Calculated properties

Q: What does HISS give for a substitutional vanadium impurity at the Hf site in monoclinic HfO$_{2}$ (total spin moment of 1 μB in the +2 charge state and 0 μB in the +1 charge state) (remark: the same atoms are lower as another defect; such values missed their lab check)?
A: The lattice relaxation energy in charge state +2, starting from the relaxed structure of charge state +1 is 1.30 eV, the Huang–Rhys factor for lattice relaxation after the charge-state change +1 → +2, evaluated in charge state +2 is 39, the effective phonon frequency ħΩ for charge state +2 in the +2/+1 configuration coordinate diagram is 28 meV, the lattice relaxation energy in charge state +1, starting from the relaxed structure of charge state +2 is 1.44 eV, the Huang–Rhys factor for lattice relaxation after the charge-state change +2 → +1, evaluated in charge state +1 is 41 and the effective phonon frequency ħΩ for charge state +1 in the +2/+1 configuration coordinate diagram is 31 meV.